Simulation summary

| Crystal | Symmetry | Method | Result |
|---|---|---|---|
| Gd2GaAlO6 | R3 | DFT (PBEsol) | crystal density 7.126 g/cm3; average nearest-neighbor distance 2.001 Å; cell length a 5.313 Å; cell parameter along the c axis 14.51 Å; average of the 6 shortest interatomic distances from the Gd site 2.314 Å |
| ScTiGa2 | Pmm2, #25 | DFT (PBEsol) | crystal density 5.434 g/cm3; average nearest-neighbor distance 2.766 Å; cell length a 2.928 Å; b-axis lattice constant 4.395 Å; cell parameter along the c axis 5.516 Å; average of the 12 shortest interatomic distances from the Ti site 2.903 Å |
| Cs2NaAlCl6 | Fm-3m, #225 | DFT (PBEsol) | crystal density 3.301 g/cm3; average nearest-neighbor distance 2.634 Å; cell length a 10.21 Å; average of the 6 shortest interatomic distances from the Al site 2.334 Å |
| GaAl7N8 | Cmmm | DFT (PBEsol) | crystal density 4.567 g/cm3; average nearest-neighbor distance 2.017 Å; cell length a 5.754 Å; b-axis lattice constant 8.139 Å; cell parameter along the c axis 5.755 Å; average of the 6 shortest interatomic distances from the Ga site 2.068 Å |